[TPSS] orthorhombic NaScP2S6 in Fdd2, orthorhombic (remark: doubtful: it includes the strain energy of another functional's geometry): ΔE_f = -0.91 eV/atom
[r2SCAN] tetragonal hafnium zirconium tin sulfide (HfZrSn2S8) in I-4m2, tetragonal, (100) facet, 8.3 Å thick: surface energy = 0.31 J/m^2
[r²SCAN+rVV10] Zr7TaHg8 in Fmmm, close pair: average DOS within approximately ±0.4 eV of the Fermi level = 0.837 states/eV per atom
[r²SCAN+D3(BJ)-ATM] rhombohedral potassium zinc phosphide (KZn4P3) in R-3m, rhombohedral, S_P defect (6-fold site), 1/12 substitution: substitution energy E_sub = -0.18 eV
[r2SCAN] Sc3Au2CuZn3 in P31m, neutral Sc-on-Au antisite, 27-atom cell: mean radial shift ⟨Δr⟩ of the defect's first neighbours (negative if inward) = 0.099 Å, maximum atomic displacement in the host lattice = 0.216 Å
[HSEsol] triclinic calcium indium nitride (Ca9In4N) in P-1, triclinic, V_In^0 defect, cell size N_atoms = 28: average DOS within approximately ±0.4 eV of the Fermi level = 0.542 states/eV per atom
[r²SCAN+SOC] tetragonal WMo8 intermetallic in I4/mmm, tetragonal, V_Mo^0 defect (next to 6 Mo and 2 W), cell size N_atoms = 27 (remark: doubtful): average DOS within approximately ±0.4 eV of the Fermi level = 0.629 states/eV per atom
[r²SCAN+SOC] tetragonal Nb14VSn intermetallic in P4/mmm, tetragonal: average DOS within approximately ±0.4 eV of the Fermi level = 1.109 states/eV per atom